DFT results

AlCo in P2_13 was studied in DFT-PBEsol, where its density of electronic states g(E) within roughly 0.4 eV on either side of the Fermi level equals 0.951 states/eV per atom and its ω_max(Γ) of the simulation cell equals 418.1 cm-1.
Within r2SCAN-L, B2 IrAl in Pm-3m (-2.25% uniaxial strain along [001]) is found to have a volume per atom of 13.5 Å^3/atom.
NbO in Pm-3m (at p = 7.5 GPa) was studied in DFT-HSE06, where its density of electronic states g(E) within roughly 0.2 eV on either side of the Fermi level equals 0.254 states/eV per atom.
La2Rh2Sb in Immm was studied in PET-OMat-S (machine-learned potential), where its lowest zone-center optical phonon frequency (negative if imaginary) equals 66.93 cm-1.